Relaxed structures from a DFT study of these cases:
- an O vacancy with added N near the interface of monoclinic HfO2(001) on amorphous SiO2
- an O vacancy near the interface of monoclinic HfO2(001) on amorphous SiO2

They can include metastable forms and reference structures, such as a clean host or a free molecule. Learned potentials proposed many of the starting structures, and made any amorphous part.

A periodic cell (Hf50NO177Si39, charge +4, net moment 1 μB), relaxed in HSE06:
267
Lattice="11.4649 0 0 0.1224 11.5557 0 0 0 26.6217" pbc="T T T"
O 10.491 1.823 0.038
O 0.536 4.072 0.016
O 5.953 4.165 0.127
O 2.918 8.629 0.065
O 7.931 8.844 0.09
O 3.477 11.317 0.114
O 1.266 6.703 0.24
O 2.759 2.262 0.487
O 0.598 9.259 0.469
O 7.427 0.279 0.587
O 9.615 5.237 0.565
Hf 5.68 11.363 0.599
Hf 3.604 6.746 0.821
O 5.571 6.782 0.768
Hf 9.99 8.995 0.915
Hf 0.741 2.224 1.18
Hf 7.697 4.546 1.153
Hf 9.112 0.795 1.334
Hf 4.532 3.136 1.421
Hf 2.379 10.067 1.533
Hf 0.12 5.576 1.562
Hf 6.816 7.99 1.642
O 8.227 2.754 1.695
O 3.516 4.907 1.731
O 1.162 0.3 1.755
O 5.765 9.687 1.802
O 10.607 7.343 1.98
O 5.38 1.438 2.353
O 7.747 6.13 2.44
O 10.074 10.695 2.36
O 0.86 3.754 2.521
O 3.243 8.31 2.546
O 10.759 1.744 2.687
O 6.215 4.045 2.704
O 8.574 8.661 2.674
O 3.791 10.922 2.807
O 1.566 6.243 2.898
O 8.1 0.595 3.225
O 3.445 2.832 3.208
O 10.313 5.125 3.241
O 1.203 9.725 3.249
O 5.875 7.579 3.456
Hf 7.066 2.301 3.604
Hf 0.285 11.543 3.602
Hf 2.543 4.626 3.697
Hf 9.463 6.964 3.668
Hf 4.779 9.318 3.718
Hf 3.907 1.019 4.014
Hf 8.607 10.317 4.033
Hf 10.792 3.348 4.111
Hf 6.258 5.68 4.124
Hf 1.716 7.928 4.111
O 1.87 0.785 4.397
O 8.778 3.058 4.45
O 6.592 10.06 4.403
O 4.261 5.394 4.457
O 11.172 7.594 4.545
O 5.806 1.327 5.006
O 10.48 10.552 5.015
O 1.236 3.64 5.096
O 8.156 5.935 5.093
O 3.594 8.249 5.154
O 11.082 1.47 5.306
O 6.523 3.785 5.319
O 8.874 8.396 5.314
O 4.322 10.717 5.347
O 2.015 6.066 5.449
O 3.527 2.047 5.879
O 1.312 8.964 5.938
O 8.221 11.309 5.883
O 10.434 4.352 5.959
O 5.898 6.587 6.021
Hf 1.524 1.752 6.236
Hf 6.229 10.975 6.25
Hf 8.413 4.071 6.278
Hf 3.885 6.358 6.349
Hf 10.775 8.657 6.278
Hf 9.823 0.453 6.66
Hf 5.252 2.751 6.662
Hf 7.638 7.369 6.726
Hf 3.049 9.668 6.722
Hf 0.702 5.059 6.76
O 2.053 11.456 7.02
O 8.88 2.261 7.115
O 4.281 4.524 7.128
O 6.634 9.132 7.074
O 11.205 6.835 7.162
O 6.138 1.064 7.644
O 10.804 10.321 7.627
O 1.576 3.358 7.72
O 8.497 5.665 7.755
O 3.931 7.959 7.77
O 0.015 1.336 7.938
O 9.283 8.24 7.937
O 4.72 10.533 7.936
O 6.922 3.647 7.951
O 2.388 5.907 8.087
O 8.744 0.135 8.493
O 4.206 2.428 8.513
O 1.996 9.352 8.557
O 11.098 4.727 8.673
O 6.593 7.049 8.665
Hf 1.02 11.153 8.815
Hf 7.807 1.896 8.863
Hf 3.23 4.164 8.924
Hf 5.599 8.822 8.908
Hf 10.173 6.547 8.955
Hf 4.625 0.6 9.267
Hf 9.29 9.877 9.272
Hf 0.049 2.881 9.364
Hf 6.997 5.207 9.356
Hf 2.438 7.562 9.395
O 2.618 0.304 9.633
O 7.317 9.58 9.695
O 0.451 7.261 9.756
O 9.523 2.522 9.892
O 4.958 4.93 9.852
O 11.198 10.151 10.185
O 6.489 0.869 10.265
O 1.906 3.189 10.327
O 8.842 5.455 10.424
O 4.372 7.716 10.432
O 0.358 0.999 10.544
O 7.214 3.342 10.517
O 9.528 8.022 10.536
O 5.069 10.186 10.54
O 2.652 5.616 10.812
O 4.208 1.657 11.06
O 8.904 10.971 11.106
O 2.081 8.659 11.206
O 11.137 3.817 11.435
Hf 2.237 1.136 11.514
O 6.627 6.154 11.484
Hf 0.089 8.506 11.472
Hf 9.087 3.646 11.602
Hf 4.636 5.938 11.591
Hf 7.019 10.439 11.583
Hf 6.006 2.227 11.777
Hf 10.532 0.03 11.87
Hf 1.481 4.448 12.001
Hf 8.435 7.02 11.992
Hf 3.857 9.371 11.972
O 10.653 6.737 12.168
O 2.946 11.017 12.238
O 7.517 8.684 12.354
O 4.775 3.943 12.594
O 10.877 9.85 12.706
O 7.111 0.695 12.85
O 9.542 1.689 12.797
O 2.413 2.798 12.882
O 7.519 3.099 13.011
O 3.752 7.461 13.031
O 0.684 0.616 13.125
O 5.434 10.442 13.093
O 9.18 5.043 13.187
N 11.46 6.153 13.151
O 0.896 7.253 13.386
O 4.739 1.573 13.563
Si 8.143 1.726 13.641
Si 3.865 3.014 13.614
O 2.518 5.3 13.582
Si 2.5 6.859 13.91
Si 5.06 0.031 14.231
Si 10.061 5.743 14.336
O 1.614 9.842 14.378
Si 0.889 11.332 14.507
O 9.133 7.072 14.59
O 3.926 11.068 15.037
O 3.713 3.343 15.139
O 10.86 11.091 15.108
O 8.143 1.741 15.248
O 6.165 0.238 15.36
O 2.459 7.533 15.366
O 1.6 0.538 15.684
O 10.551 5.039 15.685
Si 1.713 8.932 15.745
O 9.137 9.276 16.006
Si 8.741 7.726 16.091
Si 6.859 1.399 16.244
O 0.189 8.792 16.244
Si 10.549 10.003 16.272
Si 2.988 11.287 16.326
O 5.924 2.722 16.403
Si 4.537 3.573 16.517
O 7.193 7.635 16.466
O 4.71 5.173 16.593
O 2.555 9.799 16.814
O 9.545 6.85 17.179
Si 10.616 5.639 17.258
O 3.592 0.534 17.49
O 0.626 6.225 17.486
O 4.889 7.675 17.549
O 7.23 0.797 17.679
O 3.569 3.112 17.709
O 10.559 10.756 17.664
Si 6.393 8.246 17.764
O 6.628 9.832 17.775
Si 4.477 6.135 17.885
Si 3.197 1.752 18.496
O 10.307 4.607 18.466
O 2.992 6.077 18.457
Si 7.161 11.069 18.687
O 1.637 1.622 18.854
Si 1.482 6.38 18.869
O 5.488 5.531 18.985
O 6.915 7.688 19.2
Si 10.212 10.792 19.241
O 8.599 10.804 19.382
O 1.356 7.854 19.471
O 10.816 0.54 19.826
O 4.132 1.69 19.783
O 6.022 11.283 19.802
O 0.873 5.342 19.939
Si 11 4.434 19.973
Si 6.42 6.367 19.997
O 10.85 9.501 19.97
Si 0.609 1.503 20.114
O 11.424 2.943 20.328
O 7.674 5.471 20.404
Si 0.832 8.978 20.482
O 1.954 10.155 20.498
Si 4.994 0.698 20.718
O 10.018 4.873 21.174
O 5.529 6.692 21.323
O 1.452 0.996 21.41
O 6.066 1.599 21.52
O 4.016 11.449 21.625
Si 8.507 4.986 21.693
Si 2.408 11.176 21.685
O 5.322 4.091 21.884
O 0.662 8.454 22.012
O 7.864 3.568 22.215
Si 6.366 2.939 22.349
Si 5.079 5.6 22.426
O 3.574 5.758 22.945
O 8.391 6.133 22.856
O 1.902 10.493 23.091
Si 0.852 9.265 23.395
O 5.989 5.759 23.766
O 6.075 2.484 23.893
O 10.896 9.794 23.949
Si 7.359 6.52 24.046
O 10.143 0.669 24.281
O 1.638 4.863 24.317
O 7.085 8.08 24.301
O 11.352 2.939 24.363
Si 3.2 5.198 24.419
O 8.347 10.308 24.423
O 3.606 1.343 24.622
O 1.361 8.282 24.578
Si 9.86 10.72 24.742
Si 4.799 2.456 24.849
O 4.008 3.84 24.786
O 10.587 5.382 24.761
Si 0.325 4.348 25.023
Si 11.116 1.577 25.142
Si 7.302 9.38 25.242
O 8.029 5.928 25.443
O 3.541 6.214 25.591
O 5.981 10.203 25.644
O 1.133 1.01 25.652
Si 9.619 6.129 25.793
Si 2.751 1.044 25.955
O 10.095 7.629 26.009
Si 1.42 8.17 26.171
O 5.263 1.983 26.375
O 9.971 10.743 26.377
